Calculated properties

CdZn<sub>7</sub>S<sub>6</sub>Se<sub>2</sub> (space group P3m1, no. 156) by DFT (PBEsol) => effective mass of electrons 0.15 m0
B2NP (space group Pmn21) by GFN1-xTB (tight binding) (remark: doubtful) => effective mass of electrons 1.65 m0
MgCd<sub>2</sub>STe<sub>2</sub> (space group C2, no. 5) by TASK => effective mass of electrons 0.18 m0
Al<sub>2</sub>Ga<sub>2</sub>GeO<sub>8</sub> (space group C2/m, no. 12) by AK13 => effective mass of electrons 0.42 m0
Ba<sub>7</sub>CaO<sub>8</sub> (space group P-6m2, no. 187) by EV93 => effective mass of electrons 0.63 m0
CuNb<sub>2</sub>O<sub>6</sub> (space group P-1, no. 2) by hybrid DFT (HSE06) (remark: not the ground state; doubtful) => effective mass of electrons 2.42 m0
K<sub>2</sub>C<sub>4</sub>N<sub>4</sub>IBr (space group C2/m, no. 12) by DFT (r2SCAN) => effective mass of electrons 1.42 m0
Li<sub>3</sub>NbO<sub>4</sub> (space group Imm2, no. 44) by TASK => effective mass of electrons 0.78 m0
potassium sodium yttrium iodide K2NaYI6 (space group No. 146) by DFT (r2SCAN) (remark: doubtful) => effective mass of electrons 2.73 m0
Sn<sub>2</sub>PtS<sub>6</sub> (space group P-31m, no. 162) by r2SCAN+rVV10 => effective mass of electrons 0.69 m0
RbAlS<sub>2</sub> (space group C2/c, no. 15) by PBEsol+D3(BJ)+SOC => effective mass of electrons 0.32 m0
La2AlGaO6 (space group R-3) by DFT (PBEsol) => effective mass of electrons 1.48 m0